Calculated properties

According to r2SCAN+rVV10, the etch step (*O)3SiF + HF(g) + H2O(g) → (*O)2SiF2 + *OH + H2O(g) (HF breaking the Si-O back bond, with H2O as the proton's relay; biaxially strained by +4%) on α-cristobalite SiO$_2$(101) with 4.9 ≡Si-OH per nm² (one OH per surface Si bearing it) (1.76 nm² cell) has a r(Si-F) at the TS, bond formed of 1.69 angstrom, a O-H distance at the transition state (a bond that the reaction forms, shorter of two) of 1.01 Å, a O-H distance at the transition state (a bond that the reaction forms, longer of two) of 2.04 Å, a r(F-H) at the TS, bond broken of 1.54 angstrom, a r(O-H) at the TS, bond broken of 0.99 angstrom and a r(Si-O) at the TS, bond broken of 1.74 angstrom. According to r2SCAN+rVV10, the etch step (*N)3SiF + HF(g) → (*N)2SiF2 + *NH (HF breaking the Si-N back bond, with a neighbouring group of the surface as the proton's relay) on amorphous Si$_3$N$_4$ surface terminated with 4.3 NH$_2$ and 4.3 NH per nm² (at the Si that starts bonded to F at 1.61, N at 1.74, N at 1.74 and N at 1.75 Å, whose 1.74 Å bond breaks, 1.16 nm² cell) (remark: one patch of a glass that a learned potential made; one site of one small amorphous model; the saddle covers only a later part of the step; the surface is metastable, as it has a lower form) has a Si-F distance at the transition state (a bond that the reaction forms) of 1.59 Å, a N-H distance at the transition state (a bond that the reaction forms, shorter of two) of 1.03 Å, a N-H distance at the transition state (a bond that the reaction forms, longer of two) of 1.43 Å, a scissile F–H bond length in the transition structure of 2.96 angstrom, a scissile N–H bond length in the transition structure of 1.27 angstrom and a scissile Si–N bond length in the transition structure of 2.79 angstrom. At the r2SCAN+rVV10 level, the etch step (*Ge)2(*SiH)SiF + HF(g) → (*Ge)2SiF2 + *SiH2 (HF breaking the Si-Si dimer bond; Ge in place of two of the site's Si neighbours) on dimer-reconstructed Si(100)-(2×1) surface with each dimer atom capped by one H (1.18 nm² cell) shows a r(Si-F) at the TS, bond formed of 2.02 angstrom, a r(Si-H) at the TS, bond formed of 2.02 angstrom, a r(F-H) at the TS, bond broken of 1.02 angstrom, a Si-Si distance at the transition state, a bond that the reaction breaks of 2.92 angstrom and a lower bound for the TS imaginary mode (magnitude) of 358 cm⁻¹.